DFT results

DFT (PBEsol) predicts that defect chalcopyrite ZnGa2Se4 (I-4) has an energy of formation of -0.62 eV per atom.
DFT-LDA gives Fe2MnNi5Pd4 (Pmm2) (remark: doubtful: it includes the strain energy of another functional's geometry) an energy of formation of 0.00 eV per atom.
PBE+U gives Ba4Mn3O12W (Im-3m) an energy of formation of -2.59 eV per atom.
DFT (PBE) predicts that a two-dimensional structure of HfS8Zr3 has an energy of formation of -1.57 eV per atom.